DFT results

compound & functional & remark & result \\
\hline
BN(C(CH$_{3}$)(NCH$_{3}$))(CH$_{3}$)* + H* formation from BHN(C(CH$_{3}$)(NCH$_{3}$))(CH$_{3}$)* on a (10$\bar{1}$5)-oriented Ru surface & harmonic transition-state theory on r2SCAN+rVV10//rev-vdW-DF2 & the same calculation in rev-vdW-DF2 missed its lab check on barriers; a bond is so stretched that an adsorbate may be little more than its pieces & base-10 logarithm of the forward reaction rate constant in s⁻¹ at 200 °C 12.4; base-10 logarithm of the forward reaction rate constant in s⁻¹ at 300 °C 12.3; base-10 logarithm of the forward reaction rate constant in s⁻¹ at 400 °C 12.3 \\
dissociation of adsorbed MoOBr$_{3}$ into adsorbed MoOBr$_{2}$ and Br on Mo(111) & harmonic transition-state theory on optB88-vdW//rev-vdW-DF2 & the same calculation in rev-vdW-DF2 missed its lab check on barriers & base-10 logarithm of the forward reaction rate constant in s⁻¹ at 200 °C 12.1; base-10 logarithm of the forward reaction rate constant in s⁻¹ at 300 °C 12.2; base-10 logarithm of the forward reaction rate constant in s⁻¹ at 400 °C 12.2; log10 k$_{b}$ (s⁻¹ per site, unit coverages) at 300 °C -2.8 \\